Calculated properties

NbCr3C2N2 (space group C2/m) by PET-OMat-S (machine-learned potential) => shear modulus (Hill average) 168.2 GPa, Young's modulus (Hill average) 416.5 GPa, Poisson's ratio (Hill average) 0.238, longitudinal speed of sound in a polycrystal 8.479 km/s, transverse speed of sound in a polycrystal 4.968 km/s, elastic Debye temperature 783.5 K
hexagonal Co2Ge (space group P63/mmc) by GGA-PBEsol => density of states within about 0.2 eV of the Fermi level 1.010 states/eV per atom
NbMo3SSe7 (space group Pm) by r2SCAN+D3(BJ) => volume 20.4 Å³ per atom
MgAg5P (space group P4/mmm) by MS-B86bl => volume 17.9 Å³ per atom
CuNCO (space group Cmcm), at 8 GPa by HSE06+D3 => volume 10.6 Å³ per atom
LiLuF4 (space group P2/c) by GGA-PBEsol => bulk modulus 91 GPa; vs experiment: LiLuF4 (tetragonal I4_1/a, I41/a): bulk modulus = 85 GPa (Birch-Murnaghan fit to experimental P-V data)
Heusler Co2MnGa (space group Fm-3m), +3.6% (001) biaxial strain by PBEsol+DMFT => largest lasting moment of a d shell in the paramagnet 3.252 μB, largest instantaneous moment of a d shell 3.473 μB
CuNiO2 (space group C2/m) by SevenNet-0 (machine-learned potential) => volume 10.9 Å³ per atom
Sc3RuCoAl3Ga (space group Pm), Pm order with 33% unlike pairs by GGA-PBEsol => volume 16.4 Å³ per atom
Pd5Ag2Cu2Sn3 (space group Imm2) by r2SCAN+rVV10+SOC => density of states within about 0.4 eV of the Fermi level 0.365 states/eV per atom
Mg2In4AlZnSn4 (space group I222), -1.5% biaxial strain in the (010) plane by GGA-PBEsol => volume 23.8 Å³ per atom
Sr5Mn5O13 (space group P4/m) by HSE06 (remark: not the ground state; doubtful) => calculated band gap 0.45 eV
Fe3In (space group P63/mmc), collinear up-up-down state by GGA-PBEsol => density of states within about 0.2 eV of the Fermi level 1.466 states/eV per atom, spin polarisation near the Fermi level 14.25 %, largest spin moment on one atom 2.299 μB, energy relative to the parallel start 260.0 meV per Fe atom
ordered RuSi0.75Ge0.25 (space group R3) by rSCAN => calculated smallest direct gap 0.360 eV
Ta2Se5 (space group Pmmn) by rVV10 => hole mass (harmonic mean over directions) 0.725 m_e
atokite (Pd3Sn), +1.5% (111) biaxial strain by r²SCAN => reflectance at 589 nm 68.85 %, refractive index at 589 nm 2.951, extinction coefficient at 589 nm 4.721, refractive index at 193 nm 1.395, extinction coefficient at 193 nm 1.743
Ca2Cu5Al2 (space group P4/mmm) by PBEsol+SOC (remark: doubtful) => density of states within about 0.2 eV of the Fermi level 0.498 states/eV per atom
HfPt2S6 (space group P-31m) by LDA => bulk modulus 43 GPa
TiNbAl6 (space group Cmmm) by PET-OMAD-S (machine-learned potential) (remark: without LO-TO splitting) => highest zone-center phonon 365 cm⁻¹
SrCd2As2 (space group P-3m1) by MACE-MPA-0 (machine-learned potential) => shear modulus (Hill average) 25.43 GPa, Young's modulus (Hill average) 64.92 GPa, elastic constant C11 93.40 GPa, elastic constant C12 36.39 GPa, elastic constant C13 27.97 GPa, elastic constant C33 70.16 GPa
La4IrSeS2 (space group P2/m) by mTASK => density of states within about 0.2 eV of the Fermi level 0.560 states/eV per atom
ordered Gd3Ga0.2Al0.8 (space group R3) by PBE+U => magnetic moment 5.95 μB per atom
CoAuCuBi3 (space group P-3m1) by r²SCAN => volume 21.8 Å³ per atom
WSn2S6 (space group C2/m), -1% uniaxial strain along [010] by r2SCAN+rVV10 => lattice constant a 16.12 Å, lattice constant b 3.491 Å, lattice constant c 7.253 Å, density 5.101 g/cm³, mean distance to the nearest neighbour 2.466 Å, shortest distance from W to its first shell of neighbours 2.385 Å
GeHfO3 (space group P4mm) by HSE06 => calculated band gap 2.36 eV
Ti2Si (space group I4/mcm), at the lattice parameters of Ti2Ge by PET-OMat-S (machine-learned potential) => shear modulus (Hill average) 81.66 GPa, Young's modulus (Hill average) 197.5 GPa, elastic constant C11 205.3 GPa, elastic constant C12 86.51 GPa, elastic constant C13 60.32 GPa, elastic constant C33 196.5 GPa
SrMg2NiF8 (space group P2/m) by SOGGA => magnetic moment 0.17 μB per atom
ordered Sn0.5Si0.5O2 (space group P312), +3% biaxial (0001) strain at constant perpendicular cell length by r²SCAN => electron effective mass 0.67 electron masses
Cu8SiGe3S12 (space group P1) by HSE06 => calculated smallest direct gap 1.899 eV
Sr2NiO3Cl (space group P4/nmm) by rMGGAC => magnetic moment 0.14 μB per atom
WMoS3Se, freestanding sheet, uniaxially strained in-plane by -1%, normal to a shortest lattice vector by WC (remark: doubtful) => electron affinity 4.19 eV
IrMn7 (space group Fm-3m), uniaxial strain ε = -1% along [001] by r²SCAN (remark: doubtful) => volume 15.1 Å³ per atom